r²SCAN run on hafnium diboride (space group P6/mmm), ruthenium-on-hafnium substitution (RuHf) finished: Ru Bader charge = 0.21 e, Ru site moment, m(Ru) = 0.49 μ_B, defect relaxation volume = -3.3 Å3, nearest Ru–B separation = 2.50 Å, nearest Ru–Hf separation = 3.12 Å
r²SCAN run on H_i in a-In-Zn-O (In:Zn = 1:1), charge: +1, species: hydroxyl, metal neighbors of O: In 2.09 Å, Zn 2.21 Å, In 2.24 Å, H to next O: 1.72 Å (remark: a learned potential made the glass; this method's wavenumbers just missed their lab check) finished: harmonic O-H stretching frequency = 2962 cm⁻¹, O–H bond distance = 1.005 Å, H Bader charge = 0.62 e
r2SCAN on r2SCAN+rVV10 geometries run on pristine am-Al2O3 surface, surface Al atom (bonded to 3 O, and to Cl of the adsorbate; 0.1 Å below the adsorbate-free surface's top heavy atom) beside reacted HCl (split into Cl (on Al) and H (on O)), surface concentration Γ = 0.90 nm⁻² (remark: one small patch, and a learned potential made the glass; other products may be lower) finished: Al Bader charge (ground state) = 2.46 e, Bader charge of Al with the core hole (hole charge included) = 2.87 e
harmonic transition-state theory on optB88-vdW//rev-vdW-DF2 run on Al(CH3CH(CH2)CH3)F2(ad) dissociation to Al(CH3CH(CH2)CH3)F(ad) + F(ad) over Al3Ta(110) (Al termination) (remark: the same calculation in rev-vdW-DF2 missed its lab check on barriers) finished: log10 of the forward rate coefficient in s⁻¹ at 200 °C = 5.1, log10 of the forward rate coefficient in s⁻¹ at 300 °C = 6.6, log10 of the forward rate coefficient in s⁻¹ at 400 °C = 7.6, log10 of the reverse rate constant in s⁻¹ at 300 °C, per site at unit coverages = 12.6, log₁₀ of the surface reaction probability per collision from the gas phase at 300 °C = 0.0
LAK + Boltzmann transport with a constant mean free path run on NiPdAs (space group P-62m), after r2SCAN structural relaxation (remark: not checked against measurements) finished: transverse orbital magnetoresistance Δρ/ρ at Bλ = 100 T nm (averaged over three axes) = 1.9 %, transverse orbital magnetoresistance Δρ/ρ at Bλ = 1000 T nm (averaged over three axes) = 45 %, longitudinal orbital magnetoresistance Δρ/ρ at Bℓ = 100 T nm, averaged over three axes = 0.88 %, longitudinal orbital magnetoresistance Δρ/ρ at Bℓ = 1000 T nm, averaged over three axes = 17 %
harmonic transition-state theory on r2SCAN+rVV10//rev-vdW-DF2 run on the reaction MoI2* + H* → MoI* + HI* on Si-terminated Mo3Si(110) (remark: the same calculation in rev-vdW-DF2 missed its lab check on barriers; probably too high; only an estimate, as no saddle converged) finished: common logarithm of the rate constant of the forward reaction in s⁻¹ per site, at 200 °C and unit coverages = -4.3, common logarithm of the rate constant of the forward reaction in s⁻¹ per site, at 300 °C and unit coverages = -0.9, common logarithm of the rate constant of the forward reaction in s⁻¹ per site, at 400 °C and unit coverages = 1.5, log10 of the reverse rate constant in s⁻¹ at 300 °C, per site at unit coverages = 11.4
RPBE on rescaled rev-vdW-DF2 geometries run on Ag in place of one Co atom 2.1 Å below the Al/Co-terminated CoAl(110) surface (remark: the same calculation in rev-vdW-DF2 missed its lab check on pure metals; run without spin, though it may be magnetic) finished: substitution energy of Ag for Co relative to solid Ag and ferromagnetic bulk Co = 1.45 eV, E_segr from a like site at 4.1 Å depth to this site (negative if exothermic) = -0.52 eV
harmonic transition-state theory on rev-vdW-DF2 run on elementary step CH3CH(CH3)N* + O* → CH3C(CH3)N* + OH* on Ni(111) (remark: this method missed its lab check on barriers) finished: common logarithm of the rate constant of the forward reaction in s⁻¹ per site, at 200 °C and unit coverages = 1.7, common logarithm of the rate constant of the forward reaction in s⁻¹ per site, at 300 °C and unit coverages = 3.8, common logarithm of the rate constant of the forward reaction in s⁻¹ per site, at 400 °C and unit coverages = 5.2, log10 of the reverse rate constant in s⁻¹ at 300 °C, per site at unit coverages = 3.8